1. H₃PO₄ attack on a TaO(OH)₂-OTaO(OH)₂ cluster representing Ta₂O₅ with Ta–O bond rupture in aqueous medium, extra explicit waters: 6, etchant: 1 M, path: new group binds to the metal first: r2SCAN-D4/SMD//B3LYP-D4 (remark: this method missed its lab check; includes the metal's uptake of water; the metal may hold too few waters; forms with a further bridge, which can be much lower, were left out) G(product complex) − G(separated reactants) at 25 °C -99.1 kJ/mol